Calculated properties

| Compound | Space group | Theory | Remark | Result | experiment |
|---|---|---|---|---|---|
| zinc-blende AlAs | F4̄3m, No. 216 | PBEsol+D3(BJ) | doubtful | direction-averaged optical dielectric constant 9.396; static refractive index n(0) averaged over directions 3.065 | electronic permittivity 8.2 (zinc-blende), refractive index 3.1 (at 676.6 nm) |
| alpha-quartz SiO₂ | P3₁21, No. 152 | GGA-PBE | - | direction-averaged optical dielectric constant 2.418; static refractive index n(0) averaged over directions 1.555; birefringence Δn (ne − no) 0.009 | electronic permittivity 2.4 (α-quartz), refractive index 1.5442 (α-quartz, at 589.2 nm), size of the birefringence 0.009 (quartz, approximate value) |
| ZrTiO4 | I-4m2 | GGA-PBE | - | direction-averaged optical dielectric constant 5.591; static refractive index n(0) averaged over directions 2.365; birefringence Δn (ne − no) -0.154 | ZrTiO4 (Pbcn): refractive index 2.2 (film, at 500 nm) |
| Sb2Cl3I3 | P31m | PBE+D3(BJ) | - | direction-averaged optical dielectric constant 5.810; static refractive index n(0) averaged over directions 2.410; birefringence Δn (ne − no) -0.469 | - |
| SrPbMgMoO₆ | I4̄, No. 82 | GGA-PBEsol | - | direction-averaged optical dielectric constant 6.132; static refractive index n(0) averaged over directions 2.476; birefringence Δn (ne − no) 0.018 | - |
| B2NP | P3m1 | GGA-PBE | doubtful | direction-averaged optical dielectric constant 8.090; static refractive index n(0) averaged over directions 2.844 | - |
| α-NaH₂N | Fddd, No. 70 | r2SCAN meta-GGA | - | direction-averaged optical dielectric constant 2.405; static refractive index n(0) averaged over directions 1.551 | - |
| ordered Hf₀.₅Zr₀.₅Ge₀.₅Si₁.₅N₄ | Pm, No. 6 | r2SCAN+D3(BJ) | - | direction-averaged optical dielectric constant 5.319; static refractive index n(0) averaged over directions 2.306 | - |
| ordered Rb₀.₅K₀.₅AlF₄ | Cmmm, No. 65 | GGA-PBEsol | - | direction-averaged optical dielectric constant 2.058; static refractive index n(0) averaged over directions 1.435 | - |
| Sn₅SiC₆ | P31m, No. 157 | GGA-PBEsol | - | direction-averaged optical dielectric constant 9.310 | - |
| YLuAl₂O₆ | R3, No. 146 | GGA-PBEsol | - | direction-averaged optical dielectric constant 3.992; static refractive index n(0) averaged over directions 1.998; birefringence Δn (ne − no) -0.077 | - |
| ordered LiZn₀.₇₅Cd₀.₂₅P | P4̄3m, No. 215 | GGA-PBE | doubtful | direction-averaged optical dielectric constant 10.29; static refractive index n(0) averaged over directions 3.207 | - |
| NaCl-type KBr | - | GGA-PBEsol | - | direction-averaged optical dielectric constant 2.617; static refractive index n(0) averaged over directions 1.618; birefringence Δn (ne − no) 0.000 | electronic permittivity 2.33 (rock-salt, square of optical refractive index), refractive index 1.53 (infrared) |
| InGaAl3As5 | Cm | GGA-PBEsol | doubtful | direction-averaged optical dielectric constant 11.33; static refractive index n(0) averaged over directions 3.366 | - |
| Mg4AsBr4Cl | P-6 | GGA-PBEsol | - | direction-averaged optical dielectric constant 3.956; static refractive index n(0) averaged over directions 1.989 | - |
| Cs₂PdHgI₆ | I4/mmm, No. 139 | GGA-PBE | doubtful | direction-averaged optical dielectric constant 6.447; static refractive index n(0) averaged over directions 2.539 | - |
| ordered Rb₀.₅Na₀.₅H | P4/mmm, No. 123 | GGA-PBE | - | direction-averaged optical dielectric constant 3.083; static refractive index n(0) averaged over directions 1.756; birefringence Δn (ne − no) -0.015 | - |
| zinc-blende GaP | - | GGA-PBE | - | direction-averaged optical dielectric constant 10.78; static refractive index n(0) averaged over directions 3.283; birefringence Δn (ne − no) 0.000 | electronic permittivity 9.08, refractive index 3.37 (sphalerite) |
| defect chalcopyrite ZnGa₂Se₄ | - | r2SCAN meta-GGA | - | direction-averaged optical dielectric constant 6.748; static refractive index n(0) averaged over directions 2.598 | - |
| LiF | Fm3̄m, No. 225 | r2SCAN+D4 | - | direction-averaged optical dielectric constant 1.995; static refractive index n(0) averaged over directions 1.413; birefringence Δn (ne − no) 0.000 | electronic permittivity 1.96, refractive index 1.394 |
| NaO | P-62m | GGA-PBEsol | - | direction-averaged optical dielectric constant 2.506; static refractive index n(0) averaged over directions 1.583 | - |
| ordered Cs₀.₇₅Rb₀.₂₅Cl | Im3̄m, No. 229 | GGA-PBEsol | - | direction-averaged optical dielectric constant 2.918; static refractive index n(0) averaged over directions 1.708; birefringence Δn (ne − no) 0.000 | - |
| ordered BaZr₀.₅Ti₀.₅O₃ | Fm3̄m, No. 225 | DFT-LDA | - | direction-averaged optical dielectric constant 5.689; static refractive index n(0) averaged over directions 2.385; birefringence Δn (ne − no) 0.000 | - |
| Na₃SbS₄ | I4̄3m, No. 217 | GGA-PBE | - | direction-averaged optical dielectric constant 4.733; static refractive index n(0) averaged over directions 2.176; birefringence Δn (ne − no) 0.000 | - |